Computed values

| formula | system | method | remark | result |
|---|---|---|---|---|
| clean ruthenium (0001) surface | reaction Ru(tmm)(CO)3 → Ru(tmm)(CO)2* + CO* (Ru(tmm)(CO)3 = tricarbonyl(trimethylenemethane)ruthenium) at a full inhibitor layer of benzenethiol (bound by PhSH → C6H5S* + ½ H2; 1.9 per nm²), less one molecule per cell,, slab cell with a surface area of 1.57 nm² | optB88-vdW//r2SCAN+rVV10 | not checked against measurements; an unconfirmed saddle; the inhibitors move aside, over an unknown barrier | ETS − E(separated reactants) -3.07 eV; transition-state energy relative to the adsorbed state -0.09 eV; change in transition-state energy on inhibition, inhibited minus uninhibited, most favourable site on each surface 0.08 eV |
| amorphous SiO2 with 4.1 OH per 100 Å² of surface | reaction O-H* + RuCpEt(CO)2 → O-Ru(C5H5)(CO)2* + C2H6 (RuCpEt(CO)2 = dicarbonyl(cyclopentadienyl)(ethyl)ruthenium) at a full inhibitor layer of bis(dimethylamino)dimethylsilane (bound by SiMe2(NMe2)2 + H* → SiC4H12N* + C2H7N; 2.1 per nm²), less one molecule per cell,, slab cell with a surface area of 1.45 nm² | rev-vdW-DF2//r2SCAN+rVV10 | not checked against measurements; one patch of a glass that a learned potential made; the reference layer relaxed to a lower form; the slab has a lower form | ETS − E(separated reactants) 1.22 eV; transition-state energy relative to the adsorbed state 1.94 eV; change in transition-state energy on inhibition, inhibited minus uninhibited, most favourable site on each surface 1.08 eV; energy change of reaction from isolated reactants to adsorbed products -0.47 eV; energy of the separated products relative to the separated reactants -0.23 eV |
| clean tungsten (110) surface | reaction Hf(NMe2)4 → Hf(NMe2)3* + NMe2* (Hf(NMe2)4 = tetrakis(dimethylamido)hafnium) at a full inhibitor layer of 1-octanethiol (bound by OctSH → C8H17S* + ½ H2; 6.1 per nm²), less one molecule per cell,, slab cell with a surface area of 1.48 nm² | rev-vdW-DF2//r2SCAN+rVV10 | not checked against measurements; from a constrained structure, not a true saddle; the inhibitors move aside, over an unknown barrier | ETS − E(separated reactants) 6.86 eV; transition-state energy relative to the adsorbed state 7.38 eV; change in transition-state energy on inhibition, inhibited minus uninhibited, most favourable site on each surface 9.86 eV |
| pristine (100) surface of TiN | reaction [C4H10N]* + Mo(CO)6 → [C4H10N]Mo(CO)5* + CO at a full inhibitor layer of butylamine (bound by BuNH2 → C4H10N* + ½ H2; 5.6 per nm²), slab cell with a surface area of 1.78 nm² | r2SCAN+rVV10 | not checked against measurements; from a constrained structure, not a true saddle | ETS − E(separated reactants) 3.33 eV |
| clean copper (111) surface | reaction HfCl4 → HfCl3* + Cl* at a full inhibitor layer of benzoic acid (bound by PhCOOH → C7H5O2* + ½ H2; 5.4 per nm²), slab cell with a surface area of 1.48 nm² | rev-vdW-DF2//r2SCAN+rVV10 | not checked against measurements; an inhibitor lifts off the surface, over an unknown barrier; includes a rearrangement of the surface; the inhibitors move aside, over an unknown barrier; the top may be a constrained point on the way into the layer | ETS − E(separated reactants) 1.60 eV; change in transition-state energy on inhibition, inhibited minus uninhibited, most favourable site on each surface 2.24 eV |
| amorphous HfO2 with 6.7 OH per 100 Å² of surface | reaction O-H* + Hf(NO3)4 → O-Hf(NO3)3* + HNO3 at a full inhibitor layer of aniline (bound by aniline + OH* → C6H6N* + H2O; 4.2 per nm²), slab cell with a surface area of 1.19 nm² | HSE06-D3(BJ)//r2SCAN+rVV10 | not checked against measurements; a surface atom is drawn up, over an unknown barrier; from a constrained structure, not a true saddle; its electronic state is in doubt; one patch of a glass that a learned potential made; the top may be a constrained point on the way into the layer | ETS − E(separated reactants) 2.15 eV; change in transition-state energy on inhibition, inhibited minus uninhibited, most favourable site on each surface 3.63 eV |
| clean molybdenum (110) surface | reaction MoCl5 → MoCl4* + Cl* at a full inhibitor layer of octylphosphonic acid (bound by OctPO3H2 → PC8H18O3* + ½ H2; 5.9 per nm²), less one molecule per cell,, slab cell with a surface area of 1.54 nm² | optB88-vdW//r2SCAN+rVV10 | not checked against measurements; from a constrained structure, not a true saddle; the reference layer relaxed to a lower form; the top may be a constrained point on the way into the layer | ETS − E(separated reactants) 0.81 eV |
| amorphous WO3 with 4.1 OH per nm² (a model of tungsten's native oxide), carrying the product of O-H* + Ru(EtCp)(NC4H4) → O-Ru(EtCp)* + pyrrole | reaction Ru(EtCp)* + H2 → RuH* + EtCpH, slab cell with a surface area of 1.46 nm² | r2SCAN+rVV10 | not checked against measurements; a lower path may exist; one patch of a glass that a learned potential made; the reference surface relaxed to a lower form | ETS − E(separated reactants) 0.96 eV |